Computed values

1. regular C-C bond with added H and OH near the interface of SiO2 on the polar faces of 4H-SiC (model 4), d = 1.1 Å into 4H-SiC, interface 1: SiO₂/Si-face 4H-SiC(0001): HISS (remark: one site in one model; a lower structure may be missing; the defect moves or rebonds away from this site; a nearby site is lower; a lower state of another sort isn't counted; not checked against measurements) passivation reaction energy (negative if exothermic) exchanging atoms with H2 molecules and O2 molecules (Fermi level at mid-gap of 4H-SiC) -0.72 eV, passivation reaction energy (negative if exothermic) from H2O (Fermi level at mid-gap of 4H-SiC) 2.04 eV